When Mg7MnAs4 (P-42m) (at 3 GPa) is calculated with PBE, the a-axis length is 6.208 Å, the c-axis lattice parameter is 6.692 Å, the ρ_calc is 3.379 g/cc, the mean nearest-neighbour (NN) spacing is 2.584 Å, the d_min(Mn–first shell) is 2.451 Å and the distance from Mn to its farthest first-shell neighbor is 2.451 Å.

When Mo2S3Se (C2/m) (+0.8% biaxial strain in the (100) plane) is calculated with PBE+D3(BJ), the a-axis length is 25.09 Å, the lattice parameter b is 3.205 Å, the c-axis lattice parameter is 5.547 Å, the ρ_calc is 5.594 g/cc, the mean nearest-neighbour (NN) spacing is 2.424 Å and the d_min(S–first shell) is 2.401 Å.

When PdAu (R-3m) (-1.2% uniaxial strain along [1-100]) is calculated with PBE, the a-axis length is 2.861 Å, the c-axis lattice parameter is 14.01 Å, the ρ_calc is 15.08 g/cc, the mean nearest-neighbour (NN) spacing is 2.861 Å, the d_min(Pd–first shell) is 2.861 Å and the distance from Pd to its farthest first-shell neighbor is 2.902 Å.

When LiHNb2O6 (R3) is calculated with PBEsol, the a-axis length is 4.847 Å, the c-axis lattice parameter is 14.16 Å, the ρ_calc is 5.009 g/cc, the mean nearest-neighbour (NN) spacing is 1.739 Å, the d_min(Nb–first shell) is 1.861 Å and the distance from Nb to its farthest first-shell neighbor is 2.056 Å.